Computed values

formula	case	theory	remark	result
the gas-phase protolysis Nb(CH3)3Cl2 + HI → Nb(CH3)3ClI + HCl	-	transition-state theory with Eckart tunneling on ωB97M-V//ωB97X-D3(BJ)	this method missed its lab check on rates	log10 of the rate constant in cm³ molecule⁻¹ s⁻¹ (100 °C, high-pressure limit) -22.5; log10 of the rate constant in cm³ molecule⁻¹ s⁻¹ (200 °C, high-pressure limit) -20.6; log10 of the rate constant in cm³ molecule⁻¹ s⁻¹ (300 °C, high-pressure limit) -19.3; log10 of the rate constant in cm³ molecule⁻¹ s⁻¹ (400 °C, high-pressure limit) -18.3
gas-phase ligand exchange between SiHCl(CH2CH3)2 and Zn(C2H5)2 to form SiH(CH2CH3)3 and Zn(C2H5)Cl	-	transition-state theory with Eckart tunneling on r2SCAN-D4//ωB97X-D3(BJ)	not checked against measurements	log10 of the rate constant in cm³ molecule⁻¹ s⁻¹ (100 °C, high-pressure limit) -29.9; log10 of the rate constant in cm³ molecule⁻¹ s⁻¹ (200 °C, high-pressure limit) -27.1; log10 of the rate constant in cm³ molecule⁻¹ s⁻¹ (300 °C, high-pressure limit) -25.3; log10 of the rate constant in cm³ molecule⁻¹ s⁻¹ (400 °C, high-pressure limit) -23.9
the gas-phase protolysis VOCl3 + HCOOH → VO(HCOO)Cl2 + HCl	-	transition-state theory with Eckart tunneling on r2SCAN-D4//ωB97X-D3(BJ)	the same calculation in ωB97M-V missed its lab check on rates	log10 of the rate constant in cm³ molecule⁻¹ s⁻¹ (100 °C, high-pressure limit) -17.5; log10 of the rate constant in cm³ molecule⁻¹ s⁻¹ (200 °C, high-pressure limit) -16.8; log10 of the rate constant in cm³ molecule⁻¹ s⁻¹ (300 °C, high-pressure limit) -16.4; log10 of the rate constant in cm³ molecule⁻¹ s⁻¹ (400 °C, high-pressure limit) -16.1
insertion channel of the gas-phase SiF2 + RuOF4 reaction leading to RuO(SiF3)F3	-	transition-state theory with Eckart tunneling on CCSD(T)//ωB97X-D3(BJ) (ωB97X-V for some structures)	the same calculation in ωB97M-V missed its lab check on rates; overstated, as the saddle lies below the reactants; may be far slower at low pressure; its basis overbinds saddles with such heavy atoms, so the barrier is probably too low	log10 of the rate constant in cm³ molecule⁻¹ s⁻¹ (100 °C, high-pressure limit) -13.8; log10 of the rate constant in cm³ molecule⁻¹ s⁻¹ (200 °C, high-pressure limit) -13.8; log10 of the rate constant in cm³ molecule⁻¹ s⁻¹ (300 °C, high-pressure limit) -13.9; log10 of the rate constant in cm³ molecule⁻¹ s⁻¹ (400 °C, high-pressure limit) -13.8
gas-phase protolysis Pt(MeCp)(CH3)3 + CH3SH → Pt(CH3S)(MeCp)(CH3)2 + CH4	-	transition-state theory with Eckart tunneling on PBE0-D3(BJ)//ωB97X-D3(BJ)	the same calculation in ωB97M-V missed its lab check on rates	log10 of the rate constant in cm³ molecule⁻¹ s⁻¹ (100 °C, high-pressure limit) -30.6; log10 of the rate constant in cm³ molecule⁻¹ s⁻¹ (200 °C, high-pressure limit) -27.3; log10 of the rate constant in cm³ molecule⁻¹ s⁻¹ (300 °C, high-pressure limit) -25.1; log10 of the rate constant in cm³ molecule⁻¹ s⁻¹ (400 °C, high-pressure limit) -23.5
gas-phase abstraction Rh(acac)(cod) + CH3 → Rh(cyclo[CH2CH2CHCHCH2CHCHCH])(acac) + CH4	acac: acetylacetonate, cod: 1,5-cyclooctadiene	transition-state theory with Eckart tunneling on ωB97M-V//ωB97X-D3(BJ)	not checked against measurements	log10 of the rate constant in cm³ molecule⁻¹ s⁻¹ (100 °C, high-pressure limit) -17.4; log10 of the rate constant in cm³ molecule⁻¹ s⁻¹ (200 °C, high-pressure limit) -16.6; log10 of the rate constant in cm³ molecule⁻¹ s⁻¹ (300 °C, high-pressure limit) -16.0; log10 of the rate constant in cm³ molecule⁻¹ s⁻¹ (400 °C, high-pressure limit) -15.5
homogeneous gas-phase protolytic reaction between Ga(CH3)3 and CH3CH2OH producing Ga(CH3CH2O)(CH3)2 and CH4	-	transition-state theory with Eckart tunneling on ωB97M-V//ωB97X-D3(BJ)	this method missed its lab check on rates	log10 of the rate constant in cm³ molecule⁻¹ s⁻¹ (100 °C, high-pressure limit) -19.0; log10 of the rate constant in cm³ molecule⁻¹ s⁻¹ (200 °C, high-pressure limit) -18.1; log10 of the rate constant in cm³ molecule⁻¹ s⁻¹ (300 °C, high-pressure limit) -17.5; log10 of the rate constant in cm³ molecule⁻¹ s⁻¹ (400 °C, high-pressure limit) -17.0
gas-phase ligand exchange between MoOCl3 and SiH2Cl2 to form MoH(O)Cl2 and SiHCl3	-	transition-state theory with Eckart tunneling on ωB97M-V//ωB97X-D3(BJ)	not checked against measurements	log10 of the rate constant in cm³ molecule⁻¹ s⁻¹ (100 °C, high-pressure limit) -22.9; log10 of the rate constant in cm³ molecule⁻¹ s⁻¹ (200 °C, high-pressure limit) -21.4; log10 of the rate constant in cm³ molecule⁻¹ s⁻¹ (300 °C, high-pressure limit) -20.4; log10 of the rate constant in cm³ molecule⁻¹ s⁻¹ (400 °C, high-pressure limit) -19.7
protolytic cleavage of a ligand from ZrF4 by HN(CH3)2 yielding Zr(N(CH3)2)F3 and HF in the gas phase	-	transition-state theory with Eckart tunneling on PBE0-D3(BJ)//ωB97X-D3(BJ)	the same calculation in ωB97M-V missed its lab check on rates	log10 of the rate constant in cm³ molecule⁻¹ s⁻¹ (100 °C, high-pressure limit) -23.9; log10 of the rate constant in cm³ molecule⁻¹ s⁻¹ (200 °C, high-pressure limit) -21.5; log10 of the rate constant in cm³ molecule⁻¹ s⁻¹ (300 °C, high-pressure limit) -20.0; log10 of the rate constant in cm³ molecule⁻¹ s⁻¹ (400 °C, high-pressure limit) -18.9
gas-phase reaction of Rh(C2H4)(acac) with HF to give RhH(C2H4)(acac)F	acac: acetylacetonate	transition-state theory with Eckart tunneling on PBE0-D3(BJ)//ωB97X-D3(BJ)	the same calculation in ωB97M-V missed its lab check on rates; may be far slower at low pressure	log10 of the rate constant in cm³ molecule⁻¹ s⁻¹ (100 °C, high-pressure limit) -14.7; log10 of the rate constant in cm³ molecule⁻¹ s⁻¹ (200 °C, high-pressure limit) -14.4; log10 of the rate constant in cm³ molecule⁻¹ s⁻¹ (300 °C, high-pressure limit) -14.2; log10 of the rate constant in cm³ molecule⁻¹ s⁻¹ (400 °C, high-pressure limit) -14.0
gas-phase ligand exchange between NbF5 and In(CH3)3 to form Nb(CH3)F4 and In(CH3)2F	-	transition-state theory with Eckart tunneling on PBE0-D3(BJ)//ωB97X-D3(BJ)	not checked against measurements; in ωB97M-V at 300 °C it's limited by the products' separation, so only an upper bound; overstated, as the saddle lies below the reactants	log10 of the rate constant in cm³ molecule⁻¹ s⁻¹ (100 °C, high-pressure limit) -14.6; log10 of the rate constant in cm³ molecule⁻¹ s⁻¹ (200 °C, high-pressure limit) -13.4; log10 of the rate constant in cm³ molecule⁻¹ s⁻¹ (300 °C, high-pressure limit) -12.8; log10 of the rate constant in cm³ molecule⁻¹ s⁻¹ (400 °C, high-pressure limit) -12.9
protolytic cleavage of a ligand from MoF6 by CH3C(O)OH yielding Mo(CH3C(O)O)F5 and HF in the gas phase	-	transition-state theory with Eckart tunneling on ωB97M-V//ωB97X-D3(BJ)	this method missed its lab check on rates	log10 of the rate constant in cm³ molecule⁻¹ s⁻¹ (100 °C, high-pressure limit) -19.6; log10 of the rate constant in cm³ molecule⁻¹ s⁻¹ (200 °C, high-pressure limit) -18.5; log10 of the rate constant in cm³ molecule⁻¹ s⁻¹ (300 °C, high-pressure limit) -17.7; log10 of the rate constant in cm³ molecule⁻¹ s⁻¹ (400 °C, high-pressure limit) -17.2
the gas-phase abstraction SiCl(CH3)3 + OH → SiCl(CH2)(CH3)2 + H2O	-	transition-state theory with Eckart tunneling on PBE0-D3(BJ)//ωB97X-D3(BJ)	-	log10 of the rate constant in cm³ molecule⁻¹ s⁻¹ (100 °C, high-pressure limit) -11.0; log10 of the rate constant in cm³ molecule⁻¹ s⁻¹ (200 °C, high-pressure limit) -11.3; log10 of the rate constant in cm³ molecule⁻¹ s⁻¹ (300 °C, high-pressure limit) -11.5; log10 of the rate constant in cm³ molecule⁻¹ s⁻¹ (400 °C, high-pressure limit) -11.5
homogeneous gas-phase protolytic reaction between HfH2(CH3O)2 and H2 producing HfH3(CH3O) and CH3OH	-	transition-state theory with Eckart tunneling on CCSD(T)//ωB97X-D3(BJ)	the same calculation in ωB97M-V missed its lab check on rates; in ωB97M-V at 300 °C it's limited by the products' separation, so only an upper bound; its basis overbinds saddles with such heavy atoms, so the barrier is probably too low	log10 of the rate constant in cm³ molecule⁻¹ s⁻¹ (100 °C, high-pressure limit) -36.7; log10 of the rate constant in cm³ molecule⁻¹ s⁻¹ (200 °C, high-pressure limit) -30.6; log10 of the rate constant in cm³ molecule⁻¹ s⁻¹ (300 °C, high-pressure limit) -26.7; log10 of the rate constant in cm³ molecule⁻¹ s⁻¹ (400 °C, high-pressure limit) -24.2
gas-phase ligand exchange Ti(N(CH3)2)2Cl2 + Al(CH3)3 → Ti(N(CH3)2)2(CH3)Cl + Al(CH3)2Cl	-	transition-state theory with Eckart tunneling on PBE0-D3(BJ)//ωB97X-D3(BJ)	not checked against measurements; overstated, as the saddle lies below the reactants	log10 of the rate constant in cm³ molecule⁻¹ s⁻¹ (100 °C, high-pressure limit) -13.7; log10 of the rate constant in cm³ molecule⁻¹ s⁻¹ (200 °C, high-pressure limit) -14.2; log10 of the rate constant in cm³ molecule⁻¹ s⁻¹ (300 °C, high-pressure limit) -14.5; log10 of the rate constant in cm³ molecule⁻¹ s⁻¹ (400 °C, high-pressure limit) -14.6
gas-phase protolysis Ni(CH2CHCH2)Cp + CH3CH2OH → Ni(CH2CHCH2)(CH3CH2O) + CpH	-	transition-state theory with Eckart tunneling on PW6B95-D3(BJ)//ωB97X-D3(BJ)	the same calculation in ωB97M-V missed its lab check on rates	log10 of the rate constant in cm³ molecule⁻¹ s⁻¹ (100 °C, high-pressure limit) -27.8; log10 of the rate constant in cm³ molecule⁻¹ s⁻¹ (200 °C, high-pressure limit) -24.9; log10 of the rate constant in cm³ molecule⁻¹ s⁻¹ (300 °C, high-pressure limit) -23.1; log10 of the rate constant in cm³ molecule⁻¹ s⁻¹ (400 °C, high-pressure limit) -21.8
the gas-phase abstraction Ru(acac)3 + H → Ru(CH3C(O)CHC(CH2)O)(acac)2 + H2	acac: acetylacetonate	transition-state theory with Eckart tunneling on PW6B95-D3(BJ)//ωB97X-D3(BJ)	not checked against measurements	log10 of the rate constant in cm³ molecule⁻¹ s⁻¹ (100 °C, high-pressure limit) -13.2; log10 of the rate constant in cm³ molecule⁻¹ s⁻¹ (200 °C, high-pressure limit) -12.8; log10 of the rate constant in cm³ molecule⁻¹ s⁻¹ (300 °C, high-pressure limit) -12.4; log10 of the rate constant in cm³ molecule⁻¹ s⁻¹ (400 °C, high-pressure limit) -12.1
the gas-phase ligand exchange Pt(CH3)2(cod) + SiH3N(CH3)2 → Pt(N(CH3)2)(CH3)(cod) + SiH3CH3	cod: 1,5-cyclooctadiene	transition-state theory with Eckart tunneling on PBE0-D3(BJ)//ωB97X-D3(BJ)	not checked against measurements	log10 of the rate constant in cm³ molecule⁻¹ s⁻¹ (100 °C, high-pressure limit) -38.8; log10 of the rate constant in cm³ molecule⁻¹ s⁻¹ (200 °C, high-pressure limit) -34.4; log10 of the rate constant in cm³ molecule⁻¹ s⁻¹ (300 °C, high-pressure limit) -31.4; log10 of the rate constant in cm³ molecule⁻¹ s⁻¹ (400 °C, high-pressure limit) -29.3
homogeneous gas-phase protolytic reaction between Ta(CH3O)(CH3)2Cl2 and CH3OH producing Ta(CH3O)2(CH3)Cl2 and CH4	-	transition-state theory with Eckart tunneling on r2SCAN-D4//ωB97X-D3(BJ)	the same calculation in ωB97M-V missed its lab check on rates	log10 of the rate constant in cm³ molecule⁻¹ s⁻¹ (100 °C, high-pressure limit) -16.5; log10 of the rate constant in cm³ molecule⁻¹ s⁻¹ (200 °C, high-pressure limit) -16.2; log10 of the rate constant in cm³ molecule⁻¹ s⁻¹ (300 °C, high-pressure limit) -16.0; log10 of the rate constant in cm³ molecule⁻¹ s⁻¹ (400 °C, high-pressure limit) -15.9
gas-phase exchange reaction between SiH[N(CH3)2]3 and AlCl3 to form SiCl[N(CH3)2]3 + AlHCl2	-	transition-state theory with Eckart tunneling on ωB97M-V//ωB97X-D3(BJ)	not checked against measurements; the pair may be trapped as a complex	log10 of the rate constant in cm³ molecule⁻¹ s⁻¹ (100 °C, high-pressure limit) -18.9; log10 of the rate constant in cm³ molecule⁻¹ s⁻¹ (200 °C, high-pressure limit) -18.2; log10 of the rate constant in cm³ molecule⁻¹ s⁻¹ (300 °C, high-pressure limit) -17.8; log10 of the rate constant in cm³ molecule⁻¹ s⁻¹ (400 °C, high-pressure limit) -17.4
gas-phase ligand exchange between RhCl3 and SiH2Cl2 to form RhHCl2 and SiHCl3	-	transition-state theory with Eckart tunneling on CCSD(T)//ωB97X-D3(BJ)	not checked against measurements; in ωB97M-V at 300 °C it's limited by collisions, so only an upper bound; a ground state's spin is unsure; needs a change of spin, so may be far slower; overstated, as the saddle lies below the reactants; a second search found a slower path, over a saddle; its basis overbinds saddles with such heavy atoms, so the barrier is probably too low	log10 of the rate constant in cm³ molecule⁻¹ s⁻¹ (100 °C, singlet path, high-pressure limit) -9.6; log10 of the rate constant in cm³ molecule⁻¹ s⁻¹ (200 °C, singlet path, high-pressure limit) -9.5; log10 of the rate constant in cm³ molecule⁻¹ s⁻¹ (300 °C, singlet path, high-pressure limit) -9.5; log10 of the rate constant in cm³ molecule⁻¹ s⁻¹ (400 °C, singlet path, high-pressure limit) -9.5
gas-phase silylation reaction NbBr5 + SiH2Cl2 → Nb(SiHCl2)Br4 + HBr	-	transition-state theory with Eckart tunneling on PW6B95-D3(BJ)//ωB97X-D3(BJ)	not checked against measurements	log10 of the rate constant in cm³ molecule⁻¹ s⁻¹ (100 °C, high-pressure limit) -30.8; log10 of the rate constant in cm³ molecule⁻¹ s⁻¹ (200 °C, high-pressure limit) -27.5; log10 of the rate constant in cm³ molecule⁻¹ s⁻¹ (300 °C, high-pressure limit) -25.3; log10 of the rate constant in cm³ molecule⁻¹ s⁻¹ (400 °C, high-pressure limit) -23.7
gas-phase silylation reaction W(CH3)6 + Si2H6 → W(SiH3)(CH3)5 + SiH3CH3	-	transition-state theory with Eckart tunneling on ωB97M-V//ωB97X-D3(BJ)	not checked against measurements; part of the path wasn't followed, so the barrier may be higher	log10 of the rate constant in cm³ molecule⁻¹ s⁻¹ (100 °C, high-pressure limit) -34.3; log10 of the rate constant in cm³ molecule⁻¹ s⁻¹ (200 °C, high-pressure limit) -30.7; log10 of the rate constant in cm³ molecule⁻¹ s⁻¹ (300 °C, high-pressure limit) -28.3; log10 of the rate constant in cm³ molecule⁻¹ s⁻¹ (400 °C, high-pressure limit) -26.7
gas-phase ligand exchange between WHCl4 and SiH4 to form WH2Cl3 and SiH3Cl	-	transition-state theory with Eckart tunneling on PW6B95-D3(BJ)//ωB97X-D3(BJ) (ωB97X-V for some structures)	not checked against measurements; strong spin-orbit coupling is left out	log10 of the rate constant in cm³ molecule⁻¹ s⁻¹ (100 °C, high-pressure limit) -19.4; log10 of the rate constant in cm³ molecule⁻¹ s⁻¹ (200 °C, high-pressure limit) -18.2; log10 of the rate constant in cm³ molecule⁻¹ s⁻¹ (300 °C, high-pressure limit) -17.4; log10 of the rate constant in cm³ molecule⁻¹ s⁻¹ (400 °C, high-pressure limit) -16.8